Calculated properties

DFT-r2SCAN gives the (001) face of hafnium titanium palladium arsenide Hf₂TiPd₄As₄ (Pm) (top layer half a layer of As, then Hf) a work function of 5.0 eV. r2SCAN+rVV10 with HSE06 band edges predicts that N on S's site in Rb2GeS3 (C2/m) (site 4g at 0 0.26 0) has a zero phonon line (electron capture at charge 0) of 1.71 eV, a relaxation energy (electron capture at charge 0) of 0.78 eV, a mean phonon energy (electron capture at charge 0) of 41 meV, a lower bound on the Huang Rhys factor (electron capture at charge 0) of 19.1, a classical barrier to nonradiative capture (electron capture at charge 0) of 0.28 eV and an emission peak if radiative (electron capture at charge 0) of 0.93 eV.